Calculated properties

* WPt2 in Immm, Sn substituting for Pt, 1 in 18: hybrid DFT (HSE06) density of electronic states g(E) within roughly 0.4 eV on either side of the Fermi level 0.417 states/eV per atom
* Ti$_{2}$Ni in Fd$\bar{3}$m, Mn replacing Ti (MnTi) (6-fold site), 1 in 16: DFT (r2SCAN) density of electronic states g(E) within roughly 0.4 eV on either side of the Fermi level 1.227 states/eV per atom, spin polarization P close to the Fermi level 11.75 %, net spin magnetic moment per cell 0.510 μB, largest atomic spin magnetic moment 3.279 μB
* Ca$_{3}$Cu$_{2}$O$_{4}$Br$_{2}$ in I4/mmm, Cl replacing Br (ClBr), 10% Cl: TM density of electronic states g(E) within roughly 0.4 eV on either side of the Fermi level 0.143 states/eV per atom
* Hf$_{2}$Rh$_{6}$C in Fm$\bar{3}$m, neutral H at an interstitial site (H$_{i}$), 36-atom cell: DFT (r2SCAN) density of electronic states g(E) within roughly 0.4 eV on either side of the Fermi level 0.490 states/eV per atom